First-principles data

WC gives HfTaPt$_{4}$ intermetallic [Cmmm, #65] (remark: doubtful: it includes the strain energy of another functional's geometry) a ΔE$_{mix}$ vs. I4/mmm HfPt$_{2}$ and I4/mmm TaPt$_{2}$ of -15.75 meV atom⁻¹.